crystal	symmetry	system	theory	calculated band gap [eV]
In5As4Sb	I-4	-	GGA-PBEsol	0.00
AuPdBa$_{2}$P$_{2}$	No. 187	under an applied pressure of 2 GPa	HSE	0.00